At the r2SCAN+rVV10 level, TaS$_2$ (0001) deposited on BiTaO$_4$ (010) shows a shortest distance across of 3.21 Å and an interface dipole of 0.749 eV. According to r2SCAN+rVV10 with HSE06 band edges, PbTe (111)/RuP$_2$ (010) has a valence offset (film less substrate) of 0.855 eV and a conduction offset (film less substrate) of 0.194 eV.